DFT results

Within MACE-MPA-0 (machine-learned potential), VNb₂TaO₈ in P2/m ((100) plane strained biaxially by -0.5%) is found to have a volume of 12.1 Å^3/atom.
Within PET-OMat-S (machine-learned potential), GdYGe₂ in Amm2 ((100) plane strained biaxially by +0.5%) is found to have a volume of 23.6 Å^3/atom.
Within PET-OMAD-S (machine-learned potential), YLuO₃ in P3m1 ((0001) plane strained biaxially by +2.4%) is found to have a volume of 13.0 Å^3/atom.
Within SevenNet-l3i5+D3(BJ) (machine-learned potential), Zn₄GeSiO₈ in I-4 ([001] axis strained uniaxially by -0.75%) is found to have a volume of 11.9 Å^3/atom.